Simulation summary

MnCrTe4 (space group P2/m) by r2SCAN+rVV10 → exfoliation energy 24.4 meV/Å², exfoliation energy 108 meV/atom, exfoliation energy without relaxing the layer 31.6 meV/Å², layer states at Fermi level 0.27 per eV per atom, layer work function 5.26 eV
CrNbTe4 (space group P2/m) by r2SCAN+rVV10 → exfoliation energy 21.1 meV/Å², exfoliation energy 85 meV/atom, exfoliation energy from a better stacking 21.3 meV/Å², layer states at Fermi level 0.19 per eV per atom, layer band overlap 0.15 eV
PuO2(SeO3) (space group P21/m) by r2SCAN+rVV10 → exfoliation energy 21.6 meV/Å², exfoliation energy 60 meV/atom, layer ionisation energy 7.26 eV
MgGe2Br6 (space group C2/m) by r2SCAN+rVV10 → exfoliation energy 12.0 meV/Å², exfoliation energy 54 meV/atom, layer ionisation energy 6.55 eV, layer electron affinity 3.63 eV
ordered Zr0.75Ti0.25Se2 (space group R-3m) by r2SCAN+rVV10 → exfoliation energy 17.1 meV/Å², exfoliation energy 69 meV/atom, exfoliation energy from a better stacking 19.7 meV/Å², layer ionisation energy 5.82 eV, layer electron affinity 5.40 eV
CuPd2F11 (space group Ibam) by r2SCAN+rVV10 → exfoliation energy 9.3 meV/Å², exfoliation energy 26 meV/atom, layer ionisation energy 9.75 eV, layer electron affinity 9.64 eV, layer net moment 0.00 μB per formula unit
CH5MnO4P (space group Pnma) by r2SCAN+rVV10 → exfoliation energy 9.8 meV/Å², exfoliation energy 11 meV/atom, layer ionisation energy 4.32 eV, layer electron affinity 0.77 eV
NiCoTe2 (space group Ibam) by r2SCAN+rVV10 → exfoliation energy 30.2 meV/Å², exfoliation energy 105 meV/atom, layer states at Fermi level 0.61 per eV per atom, layer work function 4.65 eV, layer net moment 2.59 μB per formula unit
MnPt3O8 (space group R-3m) by r2SCAN+rVV10 → exfoliation energy 25.6 meV/Å², exfoliation energy 69 meV/atom, exfoliation energy from a better stacking 26.6 meV/Å²
CaC (space group C2/m) by r2SCAN+rVV10 → exfoliation energy 70.0 meV/Å², exfoliation energy 235 meV/atom, layer states at Fermi level 0.45 per eV per atom, layer work function 3.51 eV, layer thickness between outermost nuclei 2.95 Å
Na2SnBr6 (space group P-31m) by r2SCAN+rVV10 → exfoliation energy 8.6 meV/Å², exfoliation energy 42 meV/atom, exfoliation energy from a better stacking 10.2 meV/Å²
BaSr2Zn2Ge2 (space group R-3m) by r2SCAN+rVV10 → exfoliation energy 53.0 meV/Å², exfoliation energy 124 meV/atom, layer states at Fermi level 0.27 per eV per atom, layer band overlap 0.07 eV, layer work function 3.07 eV